We ran HSE06 on the neutral vanadium vacancy (site 2 of 5) in V11Fe (C2/m) (24-atom cell) and found that its average DOS within approximately ±0.4 eV of the Fermi level is 0.939 states/eV per atom.